HfZr5Ru4 (P4/mmm), (110) surface, 6.9 Å film | DFT-r2SCAN | density of states N(E) averaged over approximately E_F ± 0.2 eV 0.861 states/eV per atom
GaTaO4 (Pbcn), (010) surface, 17.4 Å film | mBEEF (remark: doubtful: it includes the strain energy of another functional's geometry) | specific surface energy 1.03 J/m²
trigonal manganese(II) fluorosulfate (P-3, no. 147), ultrathin sheet, 1 layer | HSE06+D3(BJ) | conduction band minimum below the vacuum level 1.60 eV
orthorhombic Mn3Fe5Co (Imm2, no. 44) | PBEsol+DMFT | max. long-lived d moment (PM state) 1.943 μ_B | largest instantaneous d-shell moment m_inst 2.686 μ_B
monoclinic Pb3Zn2S2Te3 (Cm, no. 8), (010)-oriented surface, 6.1 Å film | DFT-r2SCAN | theoretical band gap 0.47 eV
tetragonal LAH (I4_1/a, no. 88), (001)-oriented surface, 5.2 Å film | HSEsol | conduction band minimum below the vacuum level 1.85 eV
tetragonal V8Au (I4/mmm, no. 139), (100)-oriented surface, 4.4 Å film | DFT-HSE06 | theoretical band gap 0.00 eV
tetragonal LaAg3Al (I4mm, no. 107), substitutional In impurity at the Al site (InAl), 1 in 5 | BEEF-vdW (remark: doubtful: it includes the strain energy of another functional's geometry) | substitution energy 0.28 eV
tetragonal RuPtNi2Al4 (P4mm, no. 99), (110)-oriented surface, 6.4 Å film | DFT-HSE06 | density of states N(E) averaged over approximately E_F ± 0.2 eV 0.308 states/eV per atom
monoclinic Ga6PSb5 (Pm, no. 6) | optB88-vdW | density of states N(E) averaged over approximately E_F ± 0.4 eV 0.057 states/eV per atom
triclinic NbSe2IBr (P-1, no. 2), substitutional S impurity at the I site (SI), 1 in 6 | r2SCANh | theoretical largest E_g near the Fermi energy 1.129 eV | theoretical ε(lowest unoccupied) − ε(highest occupied) 1.129 eV | total spin magnetic moment of the cell 1 μ_B | maximum site-projected spin moment 0.535 μ_B
P4N6O (Pnnm) | DFT-HSE06 | cell volume per atom 13.0 Å^3/atom